DFT results

When Al in place of one Ni atom 3.8 Å below the Si-terminated NiSi2(111) surface is calculated with BEEF-vdW on rescaled rev-vdW-DF2 geometries (remark: the same calculation in rev-vdW-DF2 missed its lab check on pure metals; metastable, as a structure with a displaced host atom lies lower), the ΔE for host + Al(s) → host with Al replacing one Ni + Ni(s, ferromagnetic) is 2.72 eV.
When the reaction aniline → C6H6N* + H* (by C-H scission) on bare Pt(111) surface (1.07 nm² cell) is calculated with rev-vdW-DF2//r2SCAN+rVV10 (remark: not checked against measurements; its electronic state is in doubt), the reaction energy with the products still adsorbed and the surface annealed, referenced to the separated reactants is -1.25 eV.